Pt2Sn5, (10-11) slab, thickness ≈ 8 Å by DFT (PBEsol) → work function 4.24 eV
Ba2SrSb2 (space group P-3m1), (10-10) surface, 9.9 Å film by TASK → electron affinity 1.87 eV